Calculated properties

With the bands' velocities (r2SCAN, with PBEsol's spin-orbit correction), we obtain for TaW3 (Fm-3m, cubic) a plasma frequency ωp (r²SCAN, with any spin-orbit correction) of 6.60 eV.

Calculations on PdPtBe4 (Pmn21, orthorhombic) (spin-orbit: if heavy) with the bands' velocities (r2SCAN, with PBEsol's spin-orbit correction) yield a plasma frequency ωp (r²SCAN, with any spin-orbit correction) of 5.25 eV.

With the bands' velocities (r2SCAN, with PBEsol's spin-orbit correction), we obtain for Ta5NbRe4 (P4/mmm) (spin-orbit: if heavy) a plasma frequency ωp (r²SCAN, with any spin-orbit correction) of 4.84 eV.

With the bands' velocities (r2SCAN, with PBEsol's spin-orbit correction), we obtain for Hf5CuSn3 (P63/mcm, hexagonal) (spin-orbit: if heavy) a plasma frequency ωp (r²SCAN, with any spin-orbit correction) of 2.48 eV.

Calculations on Sc2HfB4O (R-3m, rhombohedral) (spin-orbit: if heavy) with the bands' velocities (r2SCAN, with PBEsol's spin-orbit correction) yield a plasma frequency ωp (r²SCAN, with any spin-orbit correction) of 3.70 eV.

With the bands' velocities (r2SCAN, with PBEsol's spin-orbit correction), we obtain for TiWSi4 (P4/mmm, tetragonal) (spin-orbit: if heavy) a plasma frequency ωp (r²SCAN, with any spin-orbit correction) of 4.58 eV.

Calculations on TaMo2 (I4/mmm, tetragonal) (spin-orbit: if heavy) with the bands' velocities (r2SCAN, with PBEsol's spin-orbit correction) yield a plasma frequency ωp (r²SCAN, with any spin-orbit correction) of 6.75 eV.

With the bands' velocities (r2SCAN, with PBEsol's spin-orbit correction), we obtain for AcMg2Si2 (P4/mmm) (spin-orbit: if heavy) a plasma frequency ωp (r²SCAN, with any spin-orbit correction) of 3.89 eV.

Calculations on Hf3AlN (Cmcm) with the bands' velocities (r2SCAN, with PBEsol's spin-orbit correction) yield a plasma frequency ωp (r²SCAN, with any spin-orbit correction) of 3.82 eV.

With the bands' velocities (r2SCAN, with PBEsol's spin-orbit correction), we obtain for V2ReTc (Fm-3m) (spin-orbit: if heavy) a plasma frequency ωp (r²SCAN, with any spin-orbit correction) of 4.39 eV.

With the bands' velocities (r2SCAN, with PBEsol's spin-orbit correction), we obtain for YTa2C3 (P-3m1, trigonal) (spin-orbit: if heavy) a plasma frequency ωp (r²SCAN, with any spin-orbit correction) of 4.96 eV.

Calculations on Li2NiSn (F-43m) (spin-orbit: if heavy) with the bands' velocities (r2SCAN, with PBEsol's spin-orbit correction) yield a plasma frequency ωp (r²SCAN, with any spin-orbit correction) of 6.54 eV.

With the bands' velocities (r2SCAN, with PBEsol's spin-orbit correction), we obtain for hafnium silicon telluride (HfSiTe) (I4/mmm, tetragonal) (spin-orbit: if heavy) a plasma frequency ωp (r²SCAN, with any spin-orbit correction) of 2.88 eV.

With the bands' velocities (r2SCAN, with PBEsol's spin-orbit correction), we obtain for Ta3Tc (P4/mmm, tetragonal) (spin-orbit: if heavy) a plasma frequency ωp (r²SCAN, with any spin-orbit correction) of 6.59 eV.

With the bands' velocities (r2SCAN, with PBEsol's spin-orbit correction), we obtain for Hf3B4N (R-3m) (spin-orbit: if heavy) a plasma frequency ωp (r²SCAN, with any spin-orbit correction) of 5.12 eV.

Calculations on Sc4HfN5 (Immm, orthorhombic) with the bands' velocities (r2SCAN, with PBEsol's spin-orbit correction) yield a plasma frequency ωp (r²SCAN, with any spin-orbit correction) of 4.48 eV.

With the bands' velocities (r2SCAN, with PBEsol's spin-orbit correction), we obtain for SrZrSb (P4/nmm, tetragonal) (spin-orbit: if heavy) a plasma frequency ωp (r²SCAN, with any spin-orbit correction) of 2.47 eV.

Calculations on ReTcAlB2 (Cmcm, orthorhombic) (spin-orbit: if heavy) with the bands' velocities (r2SCAN, with PBEsol's spin-orbit correction) yield a plasma frequency ωp (r²SCAN, with any spin-orbit correction) of 3.99 eV.

Calculations on ScHfB4 (P6/mmm, hexagonal) (spin-orbit: if heavy) with the bands' velocities (r2SCAN, with PBEsol's spin-orbit correction) yield a plasma frequency ωp (r²SCAN, with any spin-orbit correction) of 5.50 eV.

With the bands' velocities (r2SCAN, with PBEsol's spin-orbit correction), we obtain for LiPt4Te4 (R-3m, rhombohedral) (spin-orbit: if heavy) a plasma frequency ωp (r²SCAN, with any spin-orbit correction) of 4.46 eV.

Calculations on TaNbN2 (P-6m2, hexagonal) (spin-orbit: if heavy) with the bands' velocities (r2SCAN, with PBEsol's spin-orbit correction) yield a plasma frequency ωp (r²SCAN, with any spin-orbit correction) of 1.66 eV.

Calculations on Cs3In6Sb2As4 (Immm, orthorhombic) (spin-orbit: if heavy) with the bands' velocities (r2SCAN, with PBEsol's spin-orbit correction) yield a plasma frequency ωp (r²SCAN, with any spin-orbit correction) of 3.61 eV.

With the bands' velocities (r2SCAN, with PBEsol's spin-orbit correction), we obtain for Ca2Lu3N4 (P-3m1) a plasma frequency ωp (r²SCAN, with any spin-orbit correction) of 1.98 eV.

Calculations on LuPd2Ag2 (Cmmm) (spin-orbit: if heavy) with the bands' velocities (r2SCAN, with PBEsol's spin-orbit correction) yield a plasma frequency ωp (r²SCAN, with any spin-orbit correction) of 3.89 eV.